DFT results

## TiNi2Ga [P4/mmm], (110) surface, 8.5 Å film
HSE06 results
remark: doubtful: it includes the strain energy of another functional's geometry
surface energy: 1.41 J/m²

## monoclinic CdHgSeTe [Cm]
WC results
calculated band gap: 0.00 eV

## rhombohedral cadmium cyanamide [R-3m], aluminum replacing cadmium, 1 of 8 replaced
r2SCAN+SOC results
remark: doubtful: it includes the strain energy of another functional's geometry
substitution energy: -1.00 eV

## YSc2Pd3 [P4/mmm], (110) surface, 4.7 Å film
PET-OMAD-S (machine-learned potential) results
surface energy: 1.05 J/m²

## Ga4Se4TeS [Pmm2]
PET-OMat-S+D3(BJ) (machine-learned potential) results
formation energy: -0.52 eV per atom

## Ge5Si4C [R3m], (11-20) surface, 3.8 Å film
r²SCAN results
electron affinity: 4.57 eV

## hexagonal CaPt<sub>3</sub>Al<sub>2</sub> [P6/mmm], neutral aluminum vacancy, 36 atoms per supercell, pure elements as reference
r²SCAN results
formation energy: 2.48 eV

## tetragonal CuIn<sub>2</sub>PSe<sub>2</sub> [I-4m2], (100)-oriented surface, 10.3 Å thick film
SevenNet-0 (machine-learned potential) results
surface energy: 0.40 J/m²